HISS gives L12 Ni₃Co in Pm3̄m, No. 221 a net magnetic moment of 1.03 μB/atom. As measured, Co0.25Ni0.75 (alloy, fcc, Fm-3m) has a saturation moment per atom of 0.876 μB (298 K).
r2SCAN meta-GGA predicts that Ba2 Ca1 Ga1 O1 in P4/mmm, No. 123 has a density of 4.596 g/cm³, a mean distance to the nearest neighbour of 2.769 Å, a mean distance from Ca to its 2 nearest neighbours of 2.310 Å and a mean distance from Ba to its 2 nearest neighbours of 2.798 Å.